DFT results

According to scalar-relativistic MP2, the titanium–rhenium neutral-atom pair in isolation (pair energy minus the sum of the isolated-atom energies, lowest state found) (remark: not checked against measurements; lacks spin-orbit coupling, which matters here; far from CCSD(T), as second order isn't enough) has an interatomic potential at 1.3 Å of 18.55 eV, an interatomic potential at 1.4 Å of 6.591 eV and an interatomic potential at 1.5 Å of -0.405 eV.